{"compound": "Br1 Cl5 H1 Os1", "space_group": "Cm, no. 8", "method": "HSE06+D3", "density [g/cm³]": 3.500, "mean distance to the nearest neighbour [Å]": 2.025, "lattice constant a [Å]": 6.604, "lattice constant b [Å]": 10.94, "lattice constant c [Å]": 6.423, "β of the conventional cell [°]": 113.6}
{"compound": "Al1 Ga5 Ti4 Zn2", "space_group": "Cm, no. 8", "method": "DFT-r2SCAN", "density [g/cm³]": 6.342, "mean distance to the nearest neighbour [Å]": 2.688, "lattice constant a [Å]": 7.601, "lattice constant b [Å]": 7.963, "lattice constant c [Å]": 6.328, "β of the conventional cell [°]": 107.4}
{"compound": "Zr3TiPd12", "space_group": "P-3m1", "method": "DFT-r2SCAN", "density [g/cm³]": 10.57, "mean distance to the nearest neighbour [Å]": 2.793, "lattice constant a [Å]": 5.612, "lattice constant c [Å]": 9.206, "mean distance from Ti to its 12 nearest neighbours [Å]": 2.801, "mean distance from Zr to its 12 nearest neighbours [Å]": 2.816}
{"compound": "Ir6SnGe", "space_group": "I-42m", "method": "DFT-r2SCAN", "density [g/cm³]": 18.55, "mean distance to the nearest neighbour [Å]": 2.551, "mean distance from Ge to its 8 nearest neighbours [Å]": 2.582, "mean distance from Sn to its 8 nearest neighbours [Å]": 2.651}